Computed values

At the DFT (r2SCAN) level, W3NiZn2C in No. 227 shows a density of 14.26 g/cm³, an energy above competing phases of 137 meV/atom, a cohesive energy of 5.60 eV/atom and a states at Fermi level of 0.64 per eV per atom. According to r2SCAN+rVV10, CuTeSeI in No. 14 (temperature: 300) has a lattice thermal conductivity along c at 300 K by the Boltzmann equation in r2SCAN of 0.49 W/(m K). At the r2SCAN+D4 level, the (21-30) omega-phase Zr surface shows a work function of 3.79 eV. Experimentally, Zr (P63/mmc) has a work function of 3.9 eV (thermionic emission). At the an independent-particle absorption spectrum (r2SCAN+rVV10, shifted to HSE06's gap) level, Li2Sr5Ca10Si4S18 in No. 166 shows a birefringence at 589 nm of 0.038.